First-principles data

Crystal  Space group  Case  Method  Result
Al3Pt2  P-3m1  Zn substitutional on Pt, doped with 5.56% zinc  DFT (PBEsol)  mean density of states in a window of roughly ±0.4 eV centred on EF 0.179 states/eV per atom
D019 Fe3Ge  -  Ni substitutional on Fe, sublattice concentration 1/18  DFT (LDA)  mean density of states in a window of roughly ±0.4 eV centred on EF 0.800 states/eV per atom; spin polarization near EF -34.04 %; cell spin magnetic moment 36.57 μ_B; highest spin magnetic moment among all atomic sites 2.258 μ_B